DFT results

LiLuSTe (No. 156), (11-20) surface plane, 12.2 Å film | LDA | CBM depth below vacuum: 3.47 eV
Cs3Rb2I5, (100) film, about 8 Å thick ({211} on the underlying cubic axes), with K for the outermost Cs | r2SCAN | CBM depth below vacuum: 1.85 eV
Sn2GeSi (No. 122), (110) surface plane, 6.4 Å film, hydrogen-capped | HSE06 | CBM depth below vacuum: 3.16 eV
NaLi2LaP2 (P-3m1), (10-10) surface, 11.1 Å film | PBEsol | CBM depth below vacuum: 3.32 eV